DFT results

C₃H₅NO₂SZn (#19) by r2SCAN+rVV10 -> elastic constant C44 11.1 GPa, elastic constant C55 22.9 GPa, elastic constant C66 17.7 GPa
K2SiO2(NH2)2 (P21/c) by r2SCAN -> elastic constant C46 -0.6 GPa
hannayite ((NH₄)₂Mg₃(HPO₄)₄·8H₂O) by r2SCAN+rVV10 -> elastic constant C24 -8.2 GPa, elastic constant C25 -1.6 GPa, elastic constant C26 -6.7 GPa, elastic constant C34 6.4 GPa, elastic constant C35 -7.0 GPa, elastic constant C36 -4.7 GPa
Y₂Pt₄ZnAl₃ (#115) by r2SCAN -> elastic constant C11 163 GPa, elastic constant C12 136 GPa, elastic constant C13 119 GPa, elastic constant C33 185 GPa, elastic constant C44 52.4 GPa, elastic constant C66 55.9 GPa
CoPdAs (#129) by r2SCAN -> elastic constant C11 242 GPa, elastic constant C12 135 GPa, elastic constant C13 131 GPa, elastic constant C33 309 GPa, elastic constant C44 41.4 GPa, elastic constant C66 57.3 GPa
YSc₂Se (#63) by r2SCAN -> elastic constant C11 131 GPa, elastic constant C12 40.6 GPa, elastic constant C13 49.9 GPa, elastic constant C22 128 GPa, elastic constant C23 35.5 GPa, elastic constant C33 111 GPa
C₉H₉ClN₂O₂ (#2) by r2SCAN+rVV10 -> elastic constant C44 7.9 GPa, elastic constant C55 4.1 GPa, elastic constant C66 4.5 GPa, elastic constant C14 0.1 GPa, elastic constant C15 1.3 GPa, elastic constant C16 0.2 GPa
ThGa₂ (#141) by r2SCAN -> elastic constant C11 163 GPa, elastic constant C12 73.7 GPa, elastic constant C13 60.2 GPa, elastic constant C33 211 GPa, elastic constant C44 80.0 GPa, elastic constant C66 89.1 GPa
C₁₈H₂₀N₂NiO₄ (#2) by r2SCAN+rVV10 -> elastic constant C44 5.0 GPa, elastic constant C55 7.4 GPa, elastic constant C66 8.5 GPa, elastic constant C14 -0.9 GPa, elastic constant C15 2.0 GPa, elastic constant C16 7.2 GPa
BaAg₂GeSe₂S₂ (#5) by r2SCAN+rVV10 -> elastic constant C46 -0.8 GPa
Nb₄Al₂C (#227) by r2SCAN -> elastic constant C11 362 GPa, elastic constant C12 113 GPa, elastic constant C44 88.6 GPa
Sc₄RuPt₃ (#139) by r2SCAN -> elastic constant C11 220 GPa, elastic constant C12 106 GPa, elastic constant C13 129 GPa, elastic constant C33 201 GPa, elastic constant C44 61.2 GPa, elastic constant C66 53.5 GPa
LaErS₃ (#11) by r2SCAN -> elastic constant C44 46.5 GPa, elastic constant C55 30.8 GPa, elastic constant C66 37.6 GPa, elastic constant C15 -5.1 GPa, elastic constant C25 -4.1 GPa, elastic constant C35 1.0 GPa
Zr₂Ti₃Ru (#166) by r2SCAN -> elastic constant C11 203 GPa, elastic constant C12 90.4 GPa, elastic constant C13 99.6 GPa, elastic constant C33 227 GPa, elastic constant C44 40.3 GPa, elastic constant C14 8.3 GPa
Cu₂V₆O₁₅ (#2) by r2SCAN+U -> elastic constant C44 40.4 GPa, elastic constant C55 40.2 GPa, elastic constant C66 45.3 GPa, elastic constant C14 -2.2 GPa, elastic constant C15 2.6 GPa, elastic constant C16 -4.9 GPa
NiAsTe4 (P2/m) by r2SCAN+rVV10 -> elastic constant C44 15.2 GPa, elastic constant C55 11.4 GPa, elastic constant C66 11.0 GPa, elastic constant C15 -5.2 GPa, elastic constant C25 -3.5 GPa, elastic constant C35 -8.8 GPa
Hf2MoSn (P4/mmm) by r2SCAN -> elastic constant C11 204 GPa, elastic constant C12 129 GPa, elastic constant C13 106 GPa, elastic constant C33 213 GPa, elastic constant C44 75.4 GPa, elastic constant C66 65.7 GPa
C₁₇H₁₃AgClN₃O₄S (#2) by r2SCAN+rVV10 -> elastic constant C24 0.0 GPa, elastic constant C25 -0.8 GPa, elastic constant C26 -4.7 GPa, elastic constant C34 15.8 GPa, elastic constant C35 -29.2 GPa, elastic constant C36 -6.1 GPa
BaSr₂In₄ (#71) by r2SCAN -> elastic constant C44 29.1 GPa, elastic constant C55 17.3 GPa, elastic constant C66 29.2 GPa
Zr3NiPt2Zn3 (P-62m) by r2SCAN -> elastic constant C11 209 GPa, elastic constant C12 119 GPa, elastic constant C13 140 GPa, elastic constant C33 171 GPa, elastic constant C44 73.2 GPa
C₃H₇CdNO₆ (#33) by r2SCAN+rVV10 -> elastic constant C44 9.7 GPa, elastic constant C55 9.4 GPa, elastic constant C66 12.3 GPa
GdVO₃ (#7) by r2SCAN+U -> elastic constant C11 242 GPa, elastic constant C12 55.5 GPa, elastic constant C13 62.4 GPa, elastic constant C22 248 GPa, elastic constant C23 112 GPa, elastic constant C33 247 GPa
Ca₂FeWO₆ (#1) by r2SCAN+U -> elastic constant C45 -13.8 GPa, elastic constant C46 -2.3 GPa, elastic constant C56 11.9 GPa
HgIn (#166) by r2SCAN -> elastic constant C11 39.8 GPa, elastic constant C12 25.1 GPa, elastic constant C13 35.2 GPa, elastic constant C33 64.2 GPa, elastic constant C44 13.1 GPa, elastic constant C14 -7.8 GPa
InAlS₃ (#36) by r2SCAN+rVV10 -> elastic constant C11 111 GPa, elastic constant C12 22.6 GPa, elastic constant C13 47.8 GPa, elastic constant C22 45.6 GPa, elastic constant C23 11.6 GPa, elastic constant C33 172 GPa
BaPt(AsO₄)₂ (#12) by r2SCAN -> elastic constant C44 37.4 GPa, elastic constant C55 37.1 GPa, elastic constant C66 30.6 GPa, elastic constant C15 -12.1 GPa, elastic constant C25 -17.5 GPa, elastic constant C35 -22.2 GPa
BaInTaO5 (C2/c) by r2SCAN (remark: elastically unstable) -> elastic constant C11 135 GPa, elastic constant C12 70.5 GPa, elastic constant C13 74.6 GPa, elastic constant C22 195 GPa, elastic constant C23 87.1 GPa, elastic constant C33 223 GPa
Sc₆S₅ (#12) by r2SCAN -> elastic constant C46 19.1 GPa
CaNiAs₂ (#63) by r2SCAN -> elastic constant C44 28.9 GPa, elastic constant C55 18.1 GPa, elastic constant C66 45.3 GPa
Sc₂S₃ (#166) by r2SCAN+rVV10 (remark: elastically unstable) -> elastic constant C11 119 GPa, elastic constant C12 29.9 GPa, elastic constant C13 7.7 GPa, elastic constant C33 34.4 GPa, elastic constant C44 -5.7 GPa, elastic constant C14 -0.1 GPa
Ca2InGaF8 (P2/m) by r2SCAN -> elastic constant C46 7.2 GPa
TiPd₉In₂ (#123) by r2SCAN -> elastic constant C11 211 GPa, elastic constant C12 154 GPa, elastic constant C13 148 GPa, elastic constant C33 206 GPa, elastic constant C44 83.2 GPa, elastic constant C66 86.0 GPa